First-principles data

| crystal | symmetry | case | functional | effective mass of electrons [mₑ] |
|---|---|---|---|---|
| hexagonal GeAt₂ | P6₃mc, No. 186 | in the unit cell of SnAt₂ | r²SCAN+rVV10 | 0.23 |